Calculated properties

With r2SCANh, we obtain for tetragonal AgBr<sub>4</sub>LiZn [I-4] an energy of mixing from Ag2ZnBr4 and Li2ZnBr4 in the I-4 structure of 2.729 meV/atom.